First-principles data

glassy InGaZnO4, Ga atom (bonded to 5 O; to 6 O without the defect; 3.74 Å from the defect) at interstitial H (charge -1; as H on metal; nearest metals Zn at 1.7 Å, Zn at 1.8 Å, In at 2.2 Å, Zn at 2.5 Å and In at 3.2 Å); LAK on r2SCAN geometries (remark: such values missed their lab check; a learned potential made the glass; usually not the lowest form at this charge); ⁷¹Ga QCC (C_Q) 15.9 MHz
2H-WSe2 (P63/mmc) with Ta on 4.17% of the W sites (6.7×10²⁰ cm⁻³), bulk layered crystal, periodic array of neutral dopants, at the undoped r2SCAN+rVV10 lattice, no spin-orbit coupling; r2SCAN on r2SCAN+rVV10 geometries (remark: the same calculation in HSE06 missed its lab check; the sampled k-points may miss some valleys); optical effective mass for the same hole doping modelled by a uniform neutralising background instead of dopants 0.860 m₀; unscreened plasma energy of the undoped host at the same hole concentration with a jellium background 1.04 eV
C-type scandium oxide, substitutional Mo on the Sc site, 8a site, CN = 6 (O), d_avg = 2.12 Å; r2SCAN with HSE06 band edges (remark: less sure for a partly filled d or f shell; the host's gap may be too narrow); transition level ε(−/0) measured from the VBM 5.26 eV; transition level ε(−/0) measured down from the CBM 0.43 eV
freestanding ZrO2 membrane with (110) faces and 8 cation layers, derived from the monoclinic P21/c polymorph, H2O adsorbed on both faces, 2 per 39 Å² on each; r2SCAN+rVV10 (remark: not checked against measurements); layer-averaged bond length for cation layer 1 (layer 1 outermost, both faces averaged) 2.124 Å; layer-averaged bond length for cation layer 2 (layer 1 outermost, both faces averaged) 2.149 Å; layer-averaged bond length for cation layer 3 (layer 1 outermost, both faces averaged) 2.140 Å; layer-averaged bond length for cation layer 4 (layer 1 outermost, both faces averaged) 2.143 Å